When the neutral O vacancy (V_O) in BaLaCuTiO6 [#28] (O-rich) is calculated with r²SCAN+U, the formation energy E_f is 0.77 eV.

When the neutral O vacancy (V_O) in calcium hafnium titanium oxide (Ca2HfTiO6) [#14] (O-rich) is calculated with r²SCAN+U, the formation energy E_f is 6.83 eV.

When a neutral O vacancy in Ba8Zn4TaW3O24 [Pm-3m] (O-rich) is calculated with DFT (r2SCAN), the formation energy E_f is 0.01 eV.

We ran r²SCAN+rVV10 on a neutral In vacancy in Pt3In2P2 [R-3m] (In-rich) and found that its formation energy E_f is 2.21 eV.

When the neutral Y vacancy (V_Y) in NaY7Ag2Si6As4 [#8] (Y-rich) is calculated with DFT (r2SCAN), the formation energy E_f is 4.49 eV.

When a neutral Ga vacancy in GaSi2As [R3m] (Ga-rich) is calculated with r²SCAN+rVV10, the formation energy E_f is 3.27 eV.

We ran DFT-PBEsol on a neutral O vacancy in NaLi5Zn6V5SbO24 [P1] (O-rich) and found that its formation energy E_f is 2.01 eV.

We ran DFT (r2SCAN) on the neutral N vacancy (V_N) in yttrium zirconium nitride (Y2Zr3N6) [#12] (N-rich) and found that its formation energy E_f is 2.93 eV.

When the neutral N vacancy (V_N) in molybdenum zinc gallium nitride (Mo6ZnGa3N2) [#155] (N-rich) is calculated with DFT (r2SCAN), the formation energy E_f is 0.85 eV.

We ran r²SCAN+U on a neutral O vacancy in MgCo3Al8O16 [P-4m2] (O-rich) and found that its formation energy E_f is 6.66 eV.

We ran DFT (r2SCAN) on the neutral O vacancy (V_O) in LiBaSrOsO6 [#216] (O-rich) and found that its formation energy E_f is 1.99 eV.

When the neutral O vacancy (V_O) in magnesium zinc scandium oxide (Mg29Zn8Sc2O40) [#25] (O-rich) is calculated with DFT (r2SCAN), the formation energy E_f is 5.96 eV.

We ran r²SCAN+rVV10 on a neutral S vacancy in MgZrS3 [R-3] (S-rich) and found that its formation energy E_f is 4.13 eV.

When the neutral Ni vacancy (V_Ni) in intermetallic Ni5PtZn2 [#139] (Ni-rich) is calculated with DFT (r2SCAN), the formation energy E_f is 1.25 eV.

We ran r²SCAN+U on the neutral vanadium vacancy (Vac_V) in magnesium vanadium oxide (MgVO2) [#227] (V-rich) and found that its formation energy E_f is 0.88 eV.

We ran DFT (r2SCAN) on the neutral S vacancy (V_S) in cobalt manganese chromium sulfide (Co8Mn7CrS16) [#3] (S-rich) and found that its formation energy E_f is 3.97 eV.

We ran r²SCAN+rVV10 on the neutral Te vacancy (V_Te) in lithium strontium bismuth telluride (LiSr2BiTe) [#194] (Te-rich) and found that its formation energy E_f is 4.62 eV.

We ran DFT (r2SCAN) on a neutral O vacancy in SrLa2Al3O9 [P-3m1] (O-rich) and found that its formation energy E_f is 0.26 eV.

When the neutral Ge vacancy (V_Ge) in Ca8Mg7Ge9O32 [#1] (Ge-rich) is calculated with DFT (r2SCAN), the formation energy E_f is -0.83 eV.

We ran DFT (r2SCAN) on the neutral O vacancy (V_O) in pyrochlore Pb2Ru2O7 (O-rich) and found that its formation energy E_f is -1.25 eV.

When the neutral O vacancy (V_O) in indium gallium oxide (InGaO2) [#166] (O-rich) is calculated with DFT (r2SCAN), the formation energy E_f is 4.52 eV.

We ran DFT-PBEsol on the neutral N vacancy (V_N) in lutetium hafnium nitride (LuHfN2) [#166] (N-rich) and found that its formation energy E_f is 4.17 eV.

We ran DFT (r2SCAN) on the neutral O vacancy (V_O) in potassium bismuth protactinium oxide (K2BiPaO6) [#225] (O-rich) and found that its formation energy E_f is 2.21 eV.

We ran r²SCAN+rVV10 on the neutral Cd vacancy (V_Cd) in Cd2SnSiAs4 [#82] (Cd-rich) and found that its formation energy E_f is 2.27 eV.